Computed values

formula; system; method; remark; bond dissociation energy at 0 K [eV]
Pt(CO)(PF₃) + CO dissociation channel of the isolated Pt(CO)₂(PF₃) molecule; -; PBE0-D3(BJ)//ωB97X-D3(BJ); not checked against measurements; 1.29
gas-phase dissociation ZnEt(NHMe) → Zn(NHMe) + C2H5; -; CCSD(T)//ωB97X-D3(BJ); not checked against measurements; 3.13
gas-phase dissociation AlMe2(NEt2) → AlMe2 + NEt2; -; r²SCAN-D4//ωB97X-D3(BJ); not checked against measurements; 3.72
W(C₂H₄)(CO)₄ + CO dissociation channel of the isolated W(C₂H₄)(CO)₅ molecule; -; PBE0-D3(BJ)//ωB97X-D3(BJ); not checked against measurements; 1.68
Cl atom loss from gaseous SeHCl to form SeH; -; B2GP-PLYP-D3(BJ)//ωB97X-D3(BJ); not checked against measurements; 2.41
gas-phase dissociation n-C4H10 → nBu + H; parent molecule: butane; r²SCAN-D4//ωB97X-D3(BJ); not checked against measurements; 4.06
the gas-phase dissociation SeOF → SeF + O; -; CCSD(T)//ωB97X-D3(BJ); not checked against measurements; 4.34
gas-phase dissociation IrMeCl3 → IrMeCl2 + Cl; -; ωB97M-V//ωB97X-D3(BJ); not checked against measurements; 2.33